Simulation summary

Calculations on ScMgCuZn (F-43m) with r2SCAN yield a G-modulus of 46.1 GPa, an elastic modulus (E) of 116 GPa, a Poisson coefficient of 0.26, a crystallographic density Dx of 4.93 g/cc, a bulk modulus (K) of 80.6 GPa and an A^U of 1.3.

With r2SCAN, we obtain for Na2CrZr2Se6 (C2/m) a magnetic moment per atom of 0.0 Bohr magnetons per atom.

With r2SCAN, we obtain for Ca2Ir2Cu (Immm) a volume of 20 Å^3/atom.

With r2SCAN, we obtain for Sc2RhIrGa4 (Amm2) a number of 3d electrons per scandium atom in filled states of 1.7, a Sc 3d-band center vs. EF (occupied states) of -2.14 eV, a number of 4d electrons per rhodium atom in filled states of 8.4, a Rh 4d-band center vs. EF (occupied states) of -2.65 eV, a number of 5d electrons per iridium atom in filled states of 8.1 and an Ir 5d-band center vs. EF (occupied states) of -2.85 eV.

With r2SCAN+rVV10, we obtain for C38H8F20Mo2N2O8 (P-1) an average partial charge on nitrogen by Bader partitioning of -1.32 e, an average partial charge on hydrogen by Bader partitioning of 0.09 e, an average partial charge on molybdenum by Bader partitioning of 1.52 e, an average partial charge on carbon by Bader partitioning of 0.58 e, an average partial charge on oxygen by Bader partitioning of -1.22 e and an average partial charge on fluorine by Bader partitioning of -0.67 e.

Calculations on K3PtIn3O8 (R-3m) with r2SCAN yield a CBM effective mass of 0.91 m_e.

With r2SCAN, we obtain for NiRuRhIr (R3m) a largest spin magnetic moment in an atom-centered sphere of 0.68 μB.

Calculations on Rb2AmBr6 (C2/m) with r2SCAN+rVV10 yield an occupied Br 4p band center relative to the valence band maximum of -1.62 eV.

With r2SCAN, we obtain for ScNiP (P21/m) a Sc 3d projected DOS at the Fermi level (states/eV per Sc atom) of 0.23, a Ni 3d projected DOS at the Fermi level (states/eV per Ni atom) of 0.20 and a P 3p projected DOS at the Fermi level (states/eV per P atom) of 0.071.

Calculations on K2Ge(OH)6 (R-3) with r2SCAN yield a principal component of the electric field gradient at the hydrogen site of 3.83 ×10²¹ V/m², a ηQ(H) of 0.04, a H quadrupolar coupling constant CQ (absolute value) of 0.265 MHz and a highest H NQR frequency of 0.201 MHz.

Calculations on MnPtIrO6 (P-31c) with HSE06 yield a maximum absolute site-projected moment within Mn spheres of 4.01 μB, a maximum absolute site-projected moment within Ir spheres of 1.00 μB and a maximum absolute site-projected moment within O spheres of 0.17 μB.

With r2SCAN, we obtain for Fe3CoAs8 (P2/m) a number of 3d electrons per iron atom in filled states of 7.0, a Fe 3d-band center vs. EF (occupied states) of -2.04 eV, a number of 3d electrons per cobalt atom in filled states of 7.9, a Co 3d-band center vs. EF (occupied states) of -2.46 eV, a number of 4s electrons per arsenic atom in filled states of 1.7 and an As 4s-band center vs. EF (occupied states) of -11.37 eV.

Calculations on BaMgZnO3 (Cmcm) with r2SCAN yield a density-of-states mass of conduction electrons of 0.35 m_e, an effective density of states in the conduction band at 300 K of 5.1e+18 cm⁻³, a ΔE to next CB of 0.81 eV, an effective mass of a hole (m*h) of 1.4 m_e, a m*_DOS,h of 3.6 m_e and a VB effective density of states at 300 K of 1.7e+20 cm⁻³.

With r2SCAN, we obtain for HfZr2N3 (P-3m1) a R at λ = 450 nm of 82 %, a R at λ = 550 nm of 92 %, a R at λ = 633 nm of 94 % and a R at λ = 650 nm of 95 %.

Calculations on YPt3Cu2 (P6/mmm) with r2SCAN yield a mean Y Bader volume of 15.5 Å³, a mean Pt Bader volume of 20.3 Å³ and a mean Cu Bader volume of 12.0 Å³.

With r2SCAN shifted to the HSE06 gap, we obtain for InTa6Cl18 (R-3) an ordinary refractive index at 589 nm of 2.32 and a refractive index along the c axis at 589 nm of 2.31.